formula; space group; functional; critical temperature Tc (Coulomb pseudopotential μ* = 0.10, 4f moments excluded) [K]; critical temperature Tc (Coulomb pseudopotential μ* = 0.16, 4f moments excluded) [K]
DyNi2B2C; I4/mmm; DFT-r2SCAN; 9.2; 4.8
orthorhombic CoTbSi2; Cmcm, #63; DFT-r2SCAN; 2.0; 0.55
hexagonal Zn5Pr; P6/mmm, #191; DFT-r2SCAN; 1.9; 0.67
hexagonal InNiEr; P-62m, #189; DFT-r2SCAN; 2.0; 0.71